compound  space group  method  magnetic moment [μ_B/atom]
tetragonal NiCoFe₂  P4/mmm, tetragonal  DFT (PBEsol)  1.99
rhombohedral NiPtK₄  R3̄m, rhombohedral  DFT (PBEsol)  0.01